Simulation summary

(100) Tl₃AsSe₃ surface (P2₁3) / r2SCAN+rVV10 / surface energy 0.32 J/m²
(310) A15 Ta₃Ge surface (Pm3̄n) / r2SCAN / surface energy 2.34 J/m²
(001) Cs₄SnO₄ surface (P4̄2₁c) / r2SCAN / surface energy 0.31 J/m²
(111̄) Ba₃Sr₂Ge₂N₆ surface (C2/c) / r2SCAN / surface energy 0.79 J/m²
(112̄2) Pt₅Te₆ surface (P3̄1c) / r2SCAN+D4 / surface energy 0.50 J/m²
(210) pyrite-type MnS₂ surface / r2SCAN (remark: may be polar) / surface energy 0.56 J/m²
(114) AgCuHgGeTe₄ surface (I4̄) / r2SCAN / surface energy 0.34 J/m²
(100) Fe₂SiS₄ surface (P4̄2m) / r2SCAN / surface energy 0.44 J/m²
(110) Cs₄Hg₃ZnIn₂Ga₂Te₁₂ surface (C2/c) / r2SCAN / surface energy 0.21 J/m²
(112̄0) GeSiB₃₁As₃₁ surface (R3m) / r2SCAN / surface energy 1.54 J/m²
(100) Mg₅ZnSn₆Sb₁₂ surface (I4̄) / r2SCAN / surface energy 0.68 J/m²
(112̄1) MgTa₂N₃ surface (P6₃/mcm) / r2SCAN / surface energy 2.64 J/m²